Calculated properties

Crystal; System; Theory; Remark; Energy of the initial state relative to the neutral dangling bond alone, H2 in the gas and a hole at the valence edge of Al0.25Ga0.75N [eV]
near-interface N dangling bond back-bonded to two Si for Si₃N₄ on polar Al₀.₂₅Ga₀.₇₅N faces; 3.3 Å into the amorphous Si3N4 from interface 2, the N face, (000-1), of Al0.25Ga0.75N against Si3N4, total charge +1, reaction: N-H + H on an anion → bare N + H2; HISS; "one path at one site in one model; the bonds that change differ from those named; an end point may not be fully relaxed; not checked against measurements"; -6.19